DFT results

Crystal, Symmetry, Functional, Result
Tl2HgNpBr8, P2/m, r²SCAN+U, neptunium 5f occupation number per atom 3.8; centroid of the occupied Np 5f PDOS (E_VBM = 0) -1.28 eV; bromine 4p occupation number per atom 5.3; centroid of the occupied Br 4p PDOS (E_VBM = 0) -1.52 eV
KScP2Se7, C2, r²SCAN+rVV10 shifted to the HSE06 gap, n(589 nm) nearly ⊥ ab 2.58; RI at 589 nm (along b) 2.70; index of refraction at 589 nm along a principal axis tilted 3° from a 2.91